Simulation summary

With r2SCAN+rVV10 shifted to the HSE06 gap, we obtain for rhombohedral CH3O3PPb [R-3, #148] a real part of the refractive index at 589 nm with the electric field perpendicular to c of 1.72 and a refractive index n_c at 589 nm of 1.75. Calculations on RbTlRhCl6 [P312] with r2SCAN+rVV10 shifted to the HSE06 gap yield a real part of the refractive index at 589 nm with the electric field perpendicular to c of 0.36 and a refractive index n_c at 589 nm of 1.97. With r2SCAN+U shifted to the HSE06 gap, we obtain for RbBaCrO4 [Pnma] a refractive index n along [100] at λ = 589 nm of 1.92, a refractive index along the b axis at 589 nm of 1.96 and a refractive index n_c at 589 nm of 1.93. Calculations on B4PoO8 [C2/c] with r2SCAN shifted to the HSE06 gap yield a refractive index along the b axis at 589 nm of 1.94, a refractive index for 589 nm light polarised at an angle of 30° to the a-axis of 1.98 and a principal index of refraction at λ = 589 nm with vibration direction 55° from c of 2.03.